First-principles data

Si in place of Al at the 180° domain wall on (21-30) in wurtzite AlN, an IDB* with a kink every 2½ cells, whose step moves those kinks, charge +1, one defect per 82 Å² of wall by HSE06 on r2SCAN+rVV10 geometries (remark: not checked against measurements) -> activation energy for motion of an equal area of pristine domain wall 1.011 eV
Gd(Hf) substitutional point defect at the 180° domain wall with (100) wall plane in FE orthorhombic Pca2_1 HfO2, tetragonal mode preserved across the wall, polar layers in registry, charge state -1, defect at (0.5, 0, 0.5) in the nonpolar parent cell, one defect per 51 Å² of wall, wall motion with O remaining inside its cation tetrahedron by LDA on r2SCAN+rVV10 geometries (remark: not checked against measurements; depends on the cell's width) -> activation energy for motion of an equal area of pristine domain wall 0.316 eV